Computed values

N12 run on Ba2LiO6Ru in Fm-3m, No. 225 finished: density of states within about 0.4 eV of the Fermi level = 0.581 states/eV per atom, largest spin moment on one atom = 0.014 μB